formula  space group  functional  remark  formation energy per atom [eV/atom]  lab value
orthorhombic Cs2MgICl3  Immm  HSE  -  -1.89  -
trigonal LaZrPO6  P312  GGA-PBEsol  -  -2.92  -
rhombohedral Al4BNSb4  R3m  r²SCAN+SOC  -  0.05  -
orthorhombic Sc2S2Se  Immm  PET-MAD-S 1.6 (machine-learned potential)  -  -2.13  -
tetragonal NaAlO2  I-42d  r²SCAN  -  -2.86  NaAlO2 (Pna21): formation enthalpy = -2.936 eV/atom (298 K)
tetragonal Ni2Au  I4/mmm  OFR2  -  0.11  -
cubic MgZrPdAg  F-43m  HSE  -  -0.44  -
triclinic KNaI2Cl4  P-1  GGA-PBEsol  -  -1.14  -
hexagonal Ti2AlN  P63/mmc  r²SCAN  -  -1.30  -
rhombohedral CsBiIn2Br6  R3  r²SCAN+SOC  -  -1.10  -
tetragonal LiCd2AlS4  I-42m  HSE  -  -1.07  -
tetragonal AuGaSe2  I-42d  DFT-LDA  -  -0.28  -
tetragonal Ca2AgIn  P4/mmm  LAK  doubtful: it includes the strain energy of another functional's geometry  -0.36  -
VMoIr6  Fm-3m  r²SCAN-L  doubtful: it includes the strain energy of another functional's geometry  -0.38  -
cubic TiRh7  Fm-3m  HSE  -  -0.40  -
CaSc3N  Pm-3m  DFT-LDA  -  -0.64  -
MnRuCoAl  F-43m  r²SCAN  -  -0.36  -
hexagonal Zr3RhAl3Sn2  P-62m  r²SCAN+D3(BJ)  -  -0.63  -
antiperovskite La3AlN  -  vdW-DF-cx  -  -0.89  -
rhombohedral LiRuF6  R-3  GGA-PBEsol  -  -2.10  -
rhombohedral GeBiSe3  R-3  r²SCAN+D3(BJ)  -  -0.38  -
tetragonal ordered Sr0.5Ca0.5Se3  P-4  PET-OMat-S (machine-learned potential)  -  -0.90  -
LaAg2Ga2  I4/mmm  GGA-PBEsol  -  -0.45  -
rhombohedral Sc2In2AlN5  R3m  r²SCAN+D3(BJ)-ATM  -  -1.10  -